Computed values

reaction Ru(acac)2(CO)2* + O* → Ru(acac)(CO)2* + CH3C(O)2CHC(CH3)O* on Ru(0001) precovered with 5.0 O per nm², 1.59 nm² cell, acac: acetylacetonate by optB88-vdW//rev-vdW-DF2 (remark: the same calculation in rev-vdW-DF2 missed its lab check on clean surfaces' barriers; a lower path, on which other bonds change too, may exist; only an estimate, as no saddle converged; the clean surface's cell may differ in width; the clean surface's value is doubtful) => ΔΔE_TS (covered − clean, each vs. gas phase) 0.99 eV
dissociation of Mo(acac)3* into Mo(acac)2* and acac* on Mo(110) with 9.1 preadsorbed O atoms per nm², 1.75 nm² cell, acac: acetylacetonate by harmonic transition-state theory on r²SCAN+rVV10//rev-vdW-DF2 (remark: the same calculation in rev-vdW-DF2 missed its lab check on clean surfaces' barriers; a lower path may have been missed; may be too fast, as any rise to the separated fragments isn't counted) => log10 of the rate constant of the forward reaction in s⁻¹ at 200 °C 10.8, log10 of the rate constant of the forward reaction in s⁻¹ at 300 °C 11.2, log10 of the rate constant of the forward reaction in s⁻¹ at 400 °C 11.4, log10 of the reactive sticking coefficient at 300 °C, neglecting site blocking by the layer 0.0
reactant adduct in the vapor-phase ligand-exchange step InH(CH3)2 + BH3 → InH2(CH3) + BH2CH3, singlet spin state by PBE0-D3(BJ)//ωB97X-D3(BJ) (remark: not checked against measurements) => 298 K enthalpy referenced to the isolated reactants -156.8 kJ/mol
cubic SrTiO3 (Pm-3m) with Sb on 3.7% of the Ti sites (6.2×10²⁰ cm⁻³), periodic array of neutral dopants, at the undoped r2SCAN lattice, no spin-orbit coupling by LAK on r²SCAN geometries (remark: not checked against measurements; forms that distort the whole host were lower) => rms electron–defect scattering matrix element of the dopant multiplied by supercell volume Ω, for q = 0.54 Å⁻¹ at 0.04 eV from the conduction band edge 36 eV Å³
cadmium-doped wurtzite ZnO (8.33% of cation sites), biaxially strained (+2%) (0001) film, single Zn44Cd4O48 SQS, coherent polarization reversal through the layered hexagonal phase by HSE06 on r²SCAN+rVV10 geometries (remark: not checked against measurements) => polarization switching barrier 185.6 meV per formula unit
monoclinic ZrO2 (P21/c), Ru on Zr's site, charge -1, spin 1/2, about C1 symmetry, nucleus: O with 3 Zr at 2.14 to 2.26 Å and 1 Ru at 2.16 Å, 2.16 Å from the atom with the most spin by r²SCAN on HSE06 geometries (remark: in a test radical the isotropic part was over 25% off the all-electron value) => ¹⁷O Fermi contact term -11.9 MHz, A_dip(¹⁷O) (A∥ = A_iso + 2A_dip) -4.56 MHz
3C-GaP, interstitial Zn atom, in the lowest-lying minimum on its diffusion path by r2SCAN (remark: not checked against measurements) => elastic dipole P at charge +2, Fermi level at the valence band maximum, with P_ij = P δ_ij (positive for expansion of the host) 9.3 eV
In–N bond cleavage in In(OH)2(H2O)-NH2 (a cluster model of InN) by OH⁻ in aqueous solution, 3 more waters included explicitly, 1 mol dm⁻³ etchant, proceeds by hydrolysis by PBE0-D3(BJ)/SMD//B3LYP-D4 (remark: this method missed its lab check; includes the metal's uptake of water; the metal may hold too few waters) => G(product complex) − G(separated reactants) at 25 °C 7.9 kJ/mol
Hf(HCl)CpNCl2 adsorbed on Hf/N-terminated HfN(100) by r²SCAN+rVV10//rev-vdW-DF2 (remark: the same calculation in rev-vdW-DF2 missed its lab check; an adsorbate's ring lies on the surface, and has nearly left its metal; some starts fell apart, so it may be short-lived) => E_f [Hf(s)/CH4(g)/HCl(g)/NH3(g)/H2(g) references] -2.32 eV
rutile GeO2, interstitial Mg atom, +2 charge state, excluding phonon scattering by free carriers, isotropic average by r²SCAN + T-matrix and Boltzmann transport (remark: this method missed its lab check on dopants that give free carriers; the defect's scattering is probably a little low) => lattice thermal conductivity at 300 K for a defect concentration of 1 × 10¹⁷ cm⁻³ 53.5 W/(m·K), 300 K lattice thermal conductivity at a defect density of 1E18 cm-3 53.0 W/(m·K), lattice thermal conductivity at 300 K for a defect concentration of 1 × 10¹⁹ cm⁻³ 49.2 W/(m·K), 300 K lattice thermal conductivity at a defect density of 1E20 cm-3 33.8 W/(m·K), phononic thermal conductivity at 300 K with 1 × 10²¹ defects per cubic centimetre 14.6 W/(m·K)
beta-Ga2O3, Fe–Hf complex (Fe_Ga–Hf_Ga), charge +1, spin 5/2, on the Ga site with 6 O at a mean 2.00 Å and the Ga site with 6 O at a mean 2.00 Å, about C1 symmetry, nucleus: O with 3 Ga at 1.87 to 2.09 Å and 1 Fe at 2.05 Å, 2.05 Å from the atom with the most spin by PBEsol on HSE06 geometries => ¹⁷O Fermi contact term -10.7 MHz, A_dip(¹⁷O) (A∥ = A_iso + 2A_dip) -2.90 MHz, C_Q(¹⁷O) -2.50 MHz, local spin population from Voronoi analysis 0.110 electrons
gas-phase dissociation GaCl2(NEtMe) → GaCl2 + NEtMe by CCSD(T)//ωB97X-D3(BJ) (remark: not checked against measurements) => BDE at 0 K 3.32 eV
Al–N bond cleavage in AlF2(H2O)-NHAl(OH)2(H2O) (a cluster model of AlN) by HF in aqueous solution, explicit solvation by 3 further H2O, 1 mol dm⁻³ etchant, mechanism in which the metal first coordinates the new ligand by ωB97M-V/C-PCM//B3LYP-D4 (remark: this method missed its lab check; includes the metal's uptake of water; the metal may hold too few waters; forms with a further bridge, which can be much lower, were left out) => G(reactant complex) − G(separated reactants) at 25 °C -23.3 kJ/mol, Gibbs energy of activation Δ‡G for TS1 measured from the isolated reactants (formation of the Al-F bond, 25 °C) 0.2 kJ/mol, G(intermediate) − G(separated reactants) at 25 °C (bond intact, new non-aqua ligand on the metal) -48.3 kJ/mol, ΔG(TS2, Al–N cleavage + H transfer) vs. separated reactants at 25 °C -8.9 kJ/mol, G(product complex) − G(separated reactants) at 25 °C -113.4 kJ/mol
alpha-quartz SiO2 (P3_221, #154), S–Zr complex (S_O–Zr_Si), charge +3, spin 1/2, about C1 symmetry, nucleus: Si with 3 O at 1.59 Å and 1 S at 2.34 Å, 2.34 Å from the atom with the most spin by r²SCAN on HSE06 geometries (remark: the isotropic part lacks core polarization) => ²⁹Si isotropic hf coupling (A_xx + A_yy + A_zz)/3 23.7 MHz, axial component b of the ²⁹Si hyperfine tensor (A∥ = a + 2b) 0.93 MHz
bare Cu(111), reaction N2H4 → NH2* + NH2* (dissociative adsorption), 0.88 nm² cell by r²SCAN+rVV10 => ΔZPE‡ (transition state minus adsorbed state) -0.15 eV, ZPE contribution to the saddle-point energy relative to the separated reactants -0.09 eV, change in zero-point energy on adsorption, before reaction 0.07 eV, ZPE contribution to the overall reaction energy, from the separated reactants to the product -0.06 eV
monoclinic HfO2 (P2_1/c, #14), In–N complex (In_Hf–N_O), charge +1, spin 1/2, on the O site with 3 Hf at a mean 2.08 Å, about C1 symmetry, nucleus: Hf with 7 O at 2.03 to 2.24 Å, 3.08 Å from the atom with the most spin by r²SCAN on HSE06 geometries => local spin population from Voronoi analysis 0.010 electrons
the aqueous cleavage of the Zr-O bond of Zr(OH)3-OZr(OH)3 (a cluster model of ZrO2) by water, 1 further explicit water, in pure water, hydrolysis by B3LYP-D4/C-PCM (remark: this method missed its lab check; the metal has fewer neighbors than in many solids, so may react far more easily than its film; the metal may hold too few waters; ωB97M-V's barriers on metals are below measured ones; forms with a further bridge, which can be much lower, were left out) => ΔG at 25 °C from the lower to the upper of the two points defining the ωB97M-V barrier 45.1 kJ/mol
wurtzite InN (P6_3mc, #186), In-site C, charge state +1, off-center C, free-carrier scattering neglected, defect concentration 1×10²⁰ cm⁻³, directionally averaged by HSE06 (partly with r²SCAN force constants) + T-matrix and Boltzmann transport (remark: the same calculation in r2SCAN missed its lab check on dopants that give free carriers; from a small supercell, whose images affect the defect strongly; rough, as an atom is too loosely held to be harmonic) => phonon thermal conductivity at 300 K with the defect's mass mismatch but unchanged force constants 75.4 W/(m·K)
an extra Mo atom in amorphous GeSe, charge +5, Fermi level at mid-gap, mean over cells' lowest sites by DD-PBE0 on r²SCAN geometries (remark: not checked against measurements; a learned potential made the glass; an electronic state is unsure) => E_sol (ref. free Mo atom) -3.31 eV
single Ru adatom on one layer of pseudomorphic Cu on Pt(111) by RPBE (remark: not checked against measurements; the adatom is metastable, as it's lower once it enters or rearranges the surface; it's partly embedded in the top layer; functionals disagree on its spin; the added element's arrangement is assumed) => surface migration energy by the hopping mechanism, easiest direction 0.067 eV, E_a (exchange mechanism, adatom with surface atom) 0.039 eV
rhombohedral ZnInGaO4 (R3m, #160), O-site F, ordered model, O site with 1 Ga and 3 Zn neighbors, q = +1, defect density 1e20 cm⁻³, without phonon-carrier scattering by HSE06 (partly with r²SCAN force constants) + T-matrix and Boltzmann transport (remark: the same calculation in r2SCAN missed its lab check on dopants that give free carriers; the real, disordered material conducts heat much less well) => mean inverse phonon lifetime at 1.5 THz from the defect mass difference alone 0.00086 ns⁻¹
amorphous oxide with a metal composition of In:Ga:Zn = 2:3:1, O atom (bonded to 2 In and 1 Ga at 1.84 to 2.25 Å), defect-free, melt-quenched sample 6 by HSE06 on r²SCAN geometries (remark: such values missed their lab check; a learned potential made the glass) => C_Q (e²qQ/h) of ¹⁷O 4.68 MHz
Pt(MeCp)Me3 adsorbed on Ge(100)-(2×1), with one OH and one H on each dimer, and every OH on the same side of the row, molecular adsorbate, areal density 0.78 nm⁻² by r²SCAN+rVV10 => shortest adsorbate-surface Pt(ads)···H(surf) contact (non-bonded) 2.50 Å, largest change in Pt-C bond length on adsorption -0.015 Å
wurtzite ZnO, Cu–vacancy complex (Cu_Zn–V_O), charge 0, spin 1/2, about Cs symmetry, nucleus: Cu with 3 O at 1.91 to 1.95 Å, part of the defect and with the most spin by DD-PBE0 on HSE06 geometries (remark: not checked against measurements; this charge is never the stable one; the sign means little, as η is near 1) => ⁶³Cu NQCC (eQV_zz/h) 112 MHz